Sr₂IrH₅ (I4mm, #107) by PBEsol+D3(BJ) -> hole conductivity effective mass (directional harmonic mean) 1.157 mₑ, shear modulus (VRH average) 31.63 GPa, isotropic Young's modulus in the Voigt–Reuss–Hill (VRH) scheme 78.54 GPa, elastic tensor component C11 84.84 GPa, elastic tensor component C12 35.90 GPa
Ca₃Mg₄Ag₂La₃ (Imm2, #44) by DFT-r2SCAN -> N(E) within ~0.4 eV of E_F 0.787 states/eV per atom, shear modulus (VRH average) 19.04 GPa, isotropic Young's modulus in the Voigt–Reuss–Hill (VRH) scheme 48.45 GPa, Γ-point frequency of the computational cell's topmost phonon branch 224.3 cm-1, ΔH_mix relative to CaMg₂La (Fm3̄m) and CaAg₂La (Fm3̄m) 30.96 meV per atom, Poisson's ratio from the Hill-averaged bulk and shear moduli 0.273
Mg₃ZnO₄ (Pmm2, #25) by HSE06+BSE -> n(589 nm) with excitonic effects 1.827
Mg₂ZrLi (P4/mmm, #123), on the lattice of Mg2ZrCu by HSE12 -> N(E) within ~0.2 eV of E_F 0.580 states/eV per atom, Fermi velocity averaged over the Fermi surface 5.497 10⁵ m/s